DFT results

compound; symmetry; case; functional; remark; result
W2C; P-31m; Ni impurity, Δμi ≤ 0 and vacancy E_f ≥ 0 as the only bounds on the rich limits, no limits from other compounds; RPBE on r2SCAN geometries; the same calculation in r2SCAN missed its lab check; "activation energy for W-vacancy-mediated diffusion at equilibrium under W-rich conditions, referenced to the most stable site 3.89 eV; activation energy for W-vacancy-mediated diffusion at equilibrium under C-rich conditions, referenced to the most stable site 3.84 eV"
WC; P-6m2; Li impurity, Δμi ≤ 0 and vacancy E_f ≥ 0 as the only bounds on the rich limits, no limits from other compounds; PBEsol on r2SCAN geometries; the same calculation in r2SCAN missed its lab check; "activation energy for W-vacancy-mediated diffusion at equilibrium under W-rich conditions, referenced to the most stable site 11.17 eV; activation energy for W-vacancy-mediated diffusion at equilibrium under C-rich conditions, referenced to the most stable site 10.19 eV"
WSi2; I4/mmm; Mo impurity, Δμi ≤ 0 and vacancy E_f ≥ 0 as the only bounds on the rich limits, no limits from other compounds; optB86b-vdW on r2SCAN geometries; "the same calculation in r2SCAN missed its lab check; may not be converged with the cell's size; this route is in doubt"; "activation energy for W-vacancy-mediated diffusion at equilibrium under W-rich conditions, referenced to the most stable site 9.57 eV; activation energy for W-vacancy-mediated diffusion at equilibrium under Si-rich conditions, referenced to the most stable site 8.65 eV"